DFT results

compound & space group & system & method & result \\
\hline
Cd2Al2S5 & R3m & - & r2SCAN+rVV10 & formation energy per atom -0.9 eV/atom \\
FeCd3In8Sn4As16 & I-4m2 & - & r2SCAN+rVV10 & formation energy per atom -0.2 eV/atom \\
Bi$_{2}$W$_{2}$O$_{9}$ & Pbcn & (100) face & DFT-r2SCAN & surface energy γ 0.9 J/m² \\
Mn5Si3-type pentaniobium trisilicide & - & Br in an interstitial position (Br$_{i}$) & DFT-r2SCAN & binding energy of a single interstitial Br atom -1.20 eV; ΔV$_{rel}$(Br_i) 15.8 Å3; change in total magnetization of the cell upon insertion of one Br atom 0.00 μB \\
GeBr$_{2}$F$_{2}$ & C2/c & - & CCSD(T) on pairs of molecules (with Hartree-Fock, MP2 and D4 for the rest) & lattice energy at the CCSD(T) level 49.5 kJ/mol \\
HfNbSn & Cmce & - & DFT-r2SCAN & volume per atom 21 Å³ per atom \\
Au$_{2}$Be & I4/mmm & - & DFT-r2SCAN & volume per atom 14 Å³ per atom \\
Co4Pt & I4/m & - & r2SCAN+rVV10 & total magnetic moment per atom 1.6 μB per atom \\